First-principles data

## orthorhombic hafnium(IV) oxide (HfO2) in Pca2_1, orthorhombic, Y_Hf–Al_Hf complex, charge -1, spin 1/2, about C1 symmetry, nucleus: Hf with 7 O at 2.06 to 2.30 Å, 3.58 Å from the atom with the most spin
r2SCAN on HSE06 geometries results
remark: this charge is never the stable one; the electron may be partly the host's own; the isotropic part lacks core polarization
isotropic ¹⁷⁷Hf hyperfine coupling a: -5.66 MHz
axial ¹⁷⁷Hf hyperfine coupling b (A∥ = a + 2b): 0.32 MHz

## hafnium zirconate (HfZrO4) in Pc, monoclinic, Mg_Hf–F_O complex, polar orthorhombic phase, Hf and Zr in alternate (001) planes, charge 0, spin 1/2, on the O site with 1 Hf and 2 Zr at a mean 2.11 Å, about C1 symmetry, nucleus: Hf with 7 O at 2.02 to 2.26 Å, 2.26 Å from the atom with the most spin
PBEsol on HSE06 geometries results
remark: this charge is never the stable one; the isotropic part lacks core polarization
isotropic ¹⁷⁷Hf hyperfine coupling a: -12.4 MHz
axial ¹⁷⁷Hf hyperfine coupling b (A∥ = a + 2b): -0.33 MHz